AgCl7Cs2 (I4/mmm); SCAN (remark: doubtful: it includes the strain energy of another functional's geometry); formation energy -1.18 eV per atom
Ge2Ni2PdTa (P4mm); SevenNet-0 (machine-learned potential); formation energy -0.42 eV per atom
InGa5Al2O12 (P1); DFT-r2SCAN (remark: doubtful: the cell isn't fully relaxed); formation energy -2.30 eV per atom
CsRbLiGaH6 (P3m1); mBEEF; formation energy -0.24 eV per atom
Cu2Ta (Fmmm); DFT-PBEsol (remark: doubtful: it relaxed to a cell whose proportions differ from the given one's by over 8%); formation energy 0.09 eV per atom
Ta4W (R-3m); DFT-HSE06; formation energy -0.05 eV per atom
CdMgSe3Zn (R3m); r2SCAN+rVV10; formation energy -0.98 eV per atom
AgPt (P-3m1); DFT-r2SCAN; formation energy -0.01 eV per atom
MnCoRhSn (Pmmm); OFR2; formation energy -0.20 eV per atom
Nb2Cu3Ag (P-6m2); DFT-PBEsol; formation energy 0.06 eV per atom
Mg3SnTe4 (R-3m); MACE-MPA-0 (machine-learned potential); formation energy -0.69 eV per atom
Cd3N4W (I-42m); DFT-HSE06 (remark: doubtful: it includes the strain energy of another functional's geometry); formation energy 0.05 eV per atom